| Compound | Space group | System | Method | Remark | Result |
|---|---|---|---|---|---|
| SrCa2Sb2 | P-3m1, no. 164 | - | WC | - | calculated band-gap energy 1.19 eV |
| Ti2RhNi | P4/mmm, no. 123 | - | LDA | - | mean density of states in a window of roughly ±0.2 eV centred on E_F 1.201 states/eV per atom; average v_F 2.716 10⁵ m/s |
| TaV4CN4 | P3m1, no. 156 | - | rSCAN | - | calculated band-gap energy 0.00 eV |
| CuTlGeS4 | I-4, no. 82 | in the unit cell of CuInGeS4 | PBEsol | - | softest optical mode frequency at q = 0 (negative if unstable) 71.24 cm^-1 |
| PtAu | R-3m, no. 166 | - | BLYP | - | V/N 17.8 Å^3/atom |
| KGaGeSe4 | I-4, no. 82 | - | optB88-vdW | - | V/N 29.8 Å^3/atom |
| Hf2TiCN2 | I4/mmm, no. 139 | - | r2SCAN | - | formation enthalpy -1.68 eV/atom |
| Cd7Se2Te5 | C2/m | - | AM05 | doubtful: it includes the strain energy of another functional's geometry | formation enthalpy -0.30 eV/atom |
| InAl2PAs2 | Immm, no. 71 | - | LDA | - | formation enthalpy -0.21 eV/atom |
| MnAl2 | P4/mmm, no. 123 | - | r2SCAN | - | softest optical mode frequency at q = 0 (negative if unstable) 213.2 cm^-1 |
| NiPdCu8In2 | Immm | - | PBEsol | - | V/N 13.1 Å^3/atom |
| Ni6GeSi2 | P-62m, no. 189 | - | SevenNet-0 (machine-learned potential) | - | elastic tensor component C44 68.36 GPa; ν_VRH 0.392; polycrystalline longitudinal sound velocity 5.584 km s⁻¹; polycrystalline transverse sound velocity 2.358 km s⁻¹; Debye temperature (elastic) 351.7 K |
| MgTi2W | P4/mmm, no. 123 | - | N12 | - | calculated band-gap energy 0.00 eV |
| RuCu4 | I4/mmm, no. 139 | - | PET-MAD-S 1.6 (machine-learned potential) | - | formation enthalpy 0.15 eV/atom |
| Al3NPAs | P3m1 | +0.5% biaxial strain in the (11-20) plane | HSE12 | - | calculated band-gap energy 0.42 eV |
| HfZrSi | Ima2 | - | PBEsol | - | B_0 142 GPa |